Calculated properties

monoclinic Hf2Ni2Si3 (C2/m) / r²SCAN / theoretical density 9.03 g cm⁻³ / energy relative to the most stable decomposition products 176 meV atom⁻¹ / cohesive energy per atom 5.78 eV/atom / density of states at the Fermi level 0.52 per eV per atom
tetragonal BaInAs (P4/nmm), (001)-oriented surface / r2SCAN+rVV10 / E_vac − EF 3.02 eV
CuAu-I-type MnPd, (101)-oriented surface / r²SCAN / γ_surf 1.58 J/m^2
SrMg2N2 (P-3m1) / HSE06 / computed Eg 2.88 eV